{"formula": "β-Si₃N₄(0001) with surface densities of 6.0 nm⁻² for NH₂ and 6.0 nm⁻² for NH", "case": "recoil ejection of N from the surface, kick along the outward normal to the N atom, which has 3 N-Si bonds to the surface and lies 2.10 Å below the highest atom, 1.50 nm² cell at 0 K, one trajectory after a recoil of 13.11 eV, the departing fragment being the kicked atoms with any ligands that hung on them, less any that have broken away", "xc": "r2SCAN molecular dynamics", "force pulling the departing fragment back (at 136.35 fs) [eV/Å]": 1.22, "force pulling the departing fragment back (at 167.79 fs) [eV/Å]": 0.70, "force pulling the departing fragment back (at 197.65 fs) [eV/Å]": -0.38}
{"formula": "hydroxylated monoclinic HfO2(001), with 7.6 bridging OH per nm², then modified (OH replaced by F: 0.9 per nm²)", "case": "recoil ejection of Hf from the surface, kick along the outward normal to the Hf atom, which has 5 Hf-O and 1 Hf-F bonds to the surface and lies 1.75 Å below the highest atom, 1.06 nm² cell at 0 K, one trajectory after a recoil of 17.22 eV, the departing fragment being the kicked atoms with any ligands that hung on them, less any that have broken away", "xc": "r2SCAN molecular dynamics", "remark": "may be off, as the trajectory didn't conserve energy well", "force pulling the departing fragment back (at 135.95 fs) [eV/Å]": -0.39, "force pulling the departing fragment back (at 174.29 fs) [eV/Å]": -0.78, "force pulling the departing fragment back (at 211.62 fs) [eV/Å]": -1.16, "force pulling the departing fragment back (at 248.35 fs) [eV/Å]": 1.18}
{"formula": "wurtzite-phase ZnO (101̄0), bare prior to replacing O with 2 F (6.0 per square nanometre)", "case": "recoil ejection of ZnF from the surface, 12.09 eV recoil along the outward surface normal applied to ZnF as a unit, bridging ligands included, 1 Zn-O, 2 Zn-F and 1 F-Zn surface bonds, Zn 0.75 Å beneath the topmost atom, 1.34 nm² supercell, T = 0 K, single MD trajectory, fragment taken as the kicked atoms with any ligands carried along, less any that detached", "xc": "r2SCAN molecular dynamics", "remark": "may be off, as the trajectory didn't conserve energy well", "force pulling the departing fragment back (at 9.93 fs) [eV/Å]": 2.59, "force pulling the departing fragment back (at 20.69 fs) [eV/Å]": 2.91, "force pulling the departing fragment back (at 31.98 fs) [eV/Å]": 3.34, "force pulling the departing fragment back (at 44.39 fs) [eV/Å]": 3.42, "force pulling the departing fragment back (at 58.72 fs) [eV/Å]": 3.66, "force pulling the departing fragment back (at 73.52 fs) [eV/Å]": 3.66}